## Ti5S8 in Pm
r2SCAN+rVV10 results
elastic constant C11: 155 GPa
elastic constant C12: 32.8 GPa
elastic constant C13: 20.1 GPa
elastic constant C22: 161 GPa
elastic constant C23: 19.9 GPa
elastic constant C33: 69.1 GPa

## SrTaO2N in Pmn21
r²SCAN results
elastic constant C11: 350 GPa
elastic constant C12: 92.4 GPa
elastic constant C13: 89.8 GPa
elastic constant C22: 297 GPa
elastic constant C23: 63.3 GPa
elastic constant C33: 298 GPa